{"formula": "amorphous mixed oxide of indium, gallium and zinc in the atomic proportions 2:1:1", "case": "O atom (bonded to 2 In, 1 Ga and 1 Zn; 2.88 Å from the defect) at interstitial H (charge -1; as H on metal; nearest metals In at 1.8 Å, Ga at 2.6 Å, Zn at 2.7 Å, Zn at 2.7 Å and In at 2.7 Å)", "xc": "LAK on r2SCAN geometries", "remark": "such values missed their lab check; a learned potential made the glass; usually not the lowest form at this charge; includes a lasting rearrangement of the glass; the sign means little, as η is near 1", "quadrupole coupling C_Q of ¹⁷O [MHz]": 2.75}
{"formula": "Ga-Zn-O in the amorphous phase (Ga:Zn at. ratio 5:1)", "case": "O atom (bonded to 3 Ga; 2.78 Å from the defect) at an O vacancy holding one H (charge -1; as H on metal; the missing O was bonded to 3 Ga; nearest metals Ga at 1.5 Å, Ga at 1.7 Å, Ga at 1.9 Å, Ga at 3.3 Å and Ga at 3.5 Å)", "xc": "r2SCAN meta-GGA", "remark": "such values missed their lab check; a learned potential made the glass; metals trap two of the electrons, and in HSE06 such forms are almost never as stable as charge +1", "quadrupole coupling C_Q of ¹⁷O [MHz]": 4.93, "field-gradient asymmetry η": 0.47}
{"formula": "a-InGaZnO₄ (cooling rate 270 K/ps)", "case": "O atom (bonded to 3 In and 1 Ga; 3.22 Å from the defect) at interstitial H (charge -1; as H on metal; nearest metals Zn at 1.7 Å, In at 1.8 Å, Zn at 2.9 Å, Ga at 3.2 Å and In at 3.4 Å)", "xc": "HSE06 on r2SCAN geometries", "remark": "such values missed their lab check; a learned potential made the glass; usually not the lowest form at this charge; includes a lasting rearrangement of the glass", "quadrupole coupling C_Q of ¹⁷O [MHz]": 3.05}
{"formula": "amorphous mixed oxide of indium, gallium and zinc in the atomic proportions 3:1:1", "case": "O atom (bonded to 1 In, 1 Ga and 1 Zn at 1.83 to 2.10 Å), quenched sample no. 1, free of defects", "xc": "HSE06 on r2SCAN geometries", "remark": "such values missed their lab check; a learned potential made the glass", "quadrupole coupling C_Q of ¹⁷O [MHz]": 4.47}
{"formula": "amorphous In₂O₃", "case": "O atom (neighbours In at 2.12 Å (which has 6 O), In at 2.19 Å (6 O), In at 2.22 Å (6 O), In at 2.30 Å (6 O); 2.67 Å from the defect) at interstitial H (charge -1; as H on metal; nearest metals In at 1.8 Å, In at 2.0 Å, In at 2.2 Å, In at 3.0 Å and In at 3.4 Å)", "xc": "r2SCAN meta-GGA", "remark": "such values missed their lab check; a learned potential made the glass; usually not the lowest form at this charge; includes a lasting rearrangement of the glass", "quadrupole coupling C_Q of ¹⁷O [MHz]": 2.61, "field-gradient asymmetry η": 0.57}
{"formula": "amorphous mixed oxide of indium, gallium and zinc in the atomic proportions 1:1:4", "case": "O atom (of a hydroxyl; neighbours In at 2.27 Å (which has 6 O), In at 2.32 Å (6 O), In at 2.44 Å (5 O); H at 1.004 Å; 1.0 Å from the defect) at interstitial H (charge -1; as a hydroxyl; nearest metals Ga at 2.5 Å, In at 2.5 Å, In at 2.6 Å, In at 2.7 Å and Zn at 2.8 Å)", "xc": "r2SCAN meta-GGA", "remark": "such values missed their lab check; a learned potential made the glass; it may ionize in a larger cell; metals trap two of the electrons, and in HSE06 such forms are almost never as stable as charge +1; includes a lasting rearrangement of the glass", "quadrupole coupling C_Q of ¹⁷O [MHz]": -3.46, "field-gradient asymmetry η": 0.52}
{"formula": "amorphous In-Ga-Zn oxide (In:Ga:Zn = 1:1:2)", "case": "O atom (bonded to 1 In and 3 Zn at 1.92 to 2.34 Å), defect-free, quenched sample 5", "xc": "r2SCAN meta-GGA", "remark": "such values missed their lab check; a learned potential made the glass", "quadrupole coupling C_Q of ¹⁷O [MHz]": 3.38, "field-gradient asymmetry η": 0.51}
{"formula": "amorphous mixed oxide of indium, gallium and zinc in the atomic proportions 1:3:2", "case": "O atom (bonded to 2 Ga and 1 Zn; 2.21 Å from the defect) at interstitial H (charge -1; as a hydroxyl; nearest metals Ga at 2.4 Å, Zn at 2.6 Å, In at 3.0 Å, Ga at 3.1 Å and Zn at 3.3 Å)", "xc": "LAK on r2SCAN geometries", "remark": "such values missed their lab check; a learned potential made the glass; metals trap two of the electrons, and in HSE06 such forms are almost never as stable as charge +1; includes a lasting rearrangement of the glass", "quadrupole coupling C_Q of ¹⁷O [MHz]": 4.97}
{"formula": "amorphous mixed oxide of indium, gallium and zinc in the atomic proportions 1:4:1", "case": "O atom (bonded to 2 Ga and 1 Zn at 1.83 to 1.90 Å), quenched sample no. 2, free of defects", "xc": "HSE06 on r2SCAN geometries", "remark": "such values missed their lab check; a learned potential made the glass", "quadrupole coupling C_Q of ¹⁷O [MHz]": 4.99}
{"formula": "amorphous mixed oxide of indium, gallium and zinc in the atomic proportions 1:3:6", "case": "O atom (bonded to 1 In, 1 Ga and 2 Zn; 2.31 Å from the defect) at an O vacancy (charge +2; the missing O was bonded to 2 In, 1 Ga and 1 Zn; nearest metals In at 2.0 Å, Zn at 2.2 Å, Ga at 2.3 Å, In at 2.7 Å and Zn at 3.3 Å)", "xc": "LAK on r2SCAN geometries", "remark": "such values missed their lab check; a learned potential made the glass; includes a lasting rearrangement of the glass", "quadrupole coupling C_Q of ¹⁷O [MHz]": -1.50}
{"formula": "In-Ga-O in the amorphous phase (In:Ga at. ratio 1:2)", "case": "O atom (bonded to 1 In and 2 Ga at 1.85 to 2.09 Å), quenched sample no. 2, free of defects", "xc": "LAK on r2SCAN geometries", "remark": "such values missed their lab check; a learned potential made the glass", "quadrupole coupling C_Q of ¹⁷O [MHz]": 5.58}
{"formula": "amorphous mixed oxide of indium, gallium and zinc in the atomic proportions 5:1:3", "case": "O atom (bonded to 2 In and 2 Zn at 1.89 to 2.30 Å), quenched sample no. 1, free of defects", "xc": "LAK on r2SCAN geometries", "remark": "such values missed their lab check; a learned potential made the glass", "quadrupole coupling C_Q of ¹⁷O [MHz]": -2.18}
{"formula": "In-Ga-O in the amorphous phase (In:Ga at. ratio 1:1)", "case": "O atom (bonded to 1 In and 3 Ga at 1.90 to 2.16 Å), quenched sample no. 3, free of defects", "xc": "r2SCAN meta-GGA", "remark": "such values missed their lab check; a learned potential made the glass", "quadrupole coupling C_Q of ¹⁷O [MHz]": 2.05, "field-gradient asymmetry η": 0.82}
{"formula": "In-Ga-O in the amorphous phase (In:Ga at. ratio 2:1)", "case": "O atom (bonded to 3 In and 1 Ga at 2.13 to 2.23 Å), quenched sample no. 2, free of defects", "xc": "r2SCAN with semicore states", "remark": "such values missed their lab check; a learned potential made the glass", "quadrupole coupling C_Q of ¹⁷O [MHz]": 2.71}
{"formula": "In-Zn-O in the amorphous phase (In:Zn at. ratio 1:1)", "case": "O atom (bonded to 3 In and 1 Zn; to 2 In and 1 Zn without the defect; 2.98 Å from the defect) at interstitial H (charge -1; as a hydroxyl; nearest metals In at 2.7 Å, In at 2.7 Å, In at 2.9 Å, In at 3.1 Å and Zn at 3.1 Å)", "xc": "LAK on r2SCAN geometries", "remark": "such values missed their lab check; a learned potential made the glass; it may ionize in a larger cell; metals trap two of the electrons, and in HSE06 such forms are almost never as stable as charge +1; includes a lasting rearrangement of the glass", "quadrupole coupling C_Q of ¹⁷O [MHz]": 3.50}
{"formula": "amorphous mixed oxide of indium, gallium and zinc in the atomic proportions 5:1:6", "case": "O atom (bonded to 1 In, 1 Ga and 1 Zn; 2.60 Å from the defect) at interstitial H (charge -1; as a hydroxyl; nearest metals Zn at 2.4 Å, Ga at 2.5 Å, Zn at 2.6 Å, In at 2.8 Å and In at 3.0 Å)", "xc": "r2SCAN meta-GGA", "remark": "such values missed their lab check; a learned potential made the glass; it may ionize in a larger cell; metals trap two of the electrons, and in HSE06 such forms are almost never as stable as charge +1", "quadrupole coupling C_Q of ¹⁷O [MHz]": 3.53, "field-gradient asymmetry η": 0.24}
{"formula": "amorphous mixed oxide of indium, gallium and zinc in the atomic proportions 2:2:1", "case": "O atom (bonded to 1 In, 1 Ga and 2 Zn; 2.92 Å from the defect) at interstitial H (charge +1; as a hydroxyl; nearest metals Ga at 2.5 Å, Zn at 2.6 Å, In at 2.8 Å, In at 2.8 Å and In at 3.0 Å)", "xc": "LAK on r2SCAN geometries", "remark": "such values missed their lab check; a learned potential made the glass", "quadrupole coupling C_Q of ¹⁷O [MHz]": 2.09}
{"formula": "amorphous mixed oxide of indium, gallium and zinc in the atomic proportions 10:1:1", "case": "O atom (bonded to 3 In and 1 Zn at 1.99 to 2.28 Å) (the higher in coupling of 2 such), quenched sample no. 2, free of defects", "xc": "LAK on r2SCAN geometries", "remark": "such values missed their lab check; a learned potential made the glass", "quadrupole coupling C_Q of ¹⁷O [MHz]": 2.39}
{"formula": "amorphous mixed oxide of indium, gallium and zinc in the atomic proportions 2:3:1", "case": "O atom (bonded to 2 Ga and 1 Zn; to 1 In, 1 Ga and 1 Zn without the defect; 3.64 Å from the defect) at an O vacancy (charge 0; the missing O was bonded to 1 In and 3 Ga; nearest metals In at 1.8 Å, Ga at 2.0 Å, Ga at 2.3 Å, Ga at 2.3 Å and Zn at 3.5 Å)", "xc": "LAK on r2SCAN geometries", "remark": "such values missed their lab check; a learned potential made the glass", "quadrupole coupling C_Q of ¹⁷O [MHz]": 4.79}
{"formula": "In-Zn-O in the amorphous phase (In:Zn at. ratio 1:2)", "case": "O atom (bonded to 1 In and 3 Zn; 3.41 Å from the defect) at interstitial H (charge +1; as a hydroxyl; nearest metals Zn at 2.3 Å, In at 2.6 Å, In at 2.8 Å, In at 2.9 Å and Zn at 3.2 Å)", "xc": "HSE06 on r2SCAN geometries", "remark": "such values missed their lab check; a learned potential made the glass", "quadrupole coupling C_Q of ¹⁷O [MHz]": -4.61}
{"formula": "amorphous mixed oxide of indium, gallium and zinc in the atomic proportions 3:2:1", "case": "O atom (bonded to 2 In, 1 Ga and 2 Zn; to 2 In, 1 Ga and 1 Zn without the defect; 3.01 Å from the defect) at interstitial H (charge -1; as a hydroxyl; nearest metals Ga at 2.3 Å, Zn at 2.5 Å, Ga at 2.6 Å, In at 2.8 Å and In at 2.8 Å)", "xc": "HSE06 on r2SCAN geometries", "remark": "such values missed their lab check; a learned potential made the glass; metals trap two of the electrons, and in HSE06 such forms are almost never as stable as charge +1; includes a lasting rearrangement of the glass", "quadrupole coupling C_Q of ¹⁷O [MHz]": 3.56}
{"formula": "Ga-Zn-O in the amorphous phase (Ga:Zn at. ratio 1:2)", "case": "O atom (neighbours Ga at 1.81 Å (which has 4 O), Zn at 1.91 Å (4 O), Zn at 1.93 Å (4 O); 2.6 Å from the defect) at interstitial H (charge -1; as H on metal; nearest metals Zn at 1.6 Å, Zn at 1.8 Å, Zn at 2.8 Å, Zn at 3.2 Å and Ga at 3.3 Å)", "xc": "LAK on r2SCAN geometries", "remark": "such values missed their lab check; a learned potential made the glass; usually not the lowest form at this charge; includes a lasting rearrangement of the glass", "quadrupole coupling C_Q of ¹⁷O [MHz]": 5.96, "field-gradient asymmetry η": 0.10}
{"formula": "amorphous In-Ga-Zn oxide (In:Ga:Zn = 4:1:1)", "case": "O atom (bonded to 2 In and 2 Zn at 2.04 to 2.26 Å), defect-free, quenched sample 3", "xc": "HSE06 on r2SCAN geometries", "remark": "such values missed their lab check; a learned potential made the glass", "quadrupole coupling C_Q of ¹⁷O [MHz]": -2.42}
{"formula": "amorphous In-Zn oxide (In:Zn = 1:3)", "case": "O atom (bonded to 4 Zn; 3.52 Å from the defect) at interstitial H (charge -1; as a hydroxyl; nearest metals Zn at 2.2 Å, Zn at 2.4 Å, Zn at 2.4 Å, Zn at 2.4 Å and Zn at 2.4 Å)", "xc": "LAK on r2SCAN geometries", "remark": "such values missed their lab check; a learned potential made the glass; it may ionize in a larger cell; metals trap two of the electrons, and in HSE06 such forms are almost never as stable as charge +1", "quadrupole coupling C_Q of ¹⁷O [MHz]": 1.59}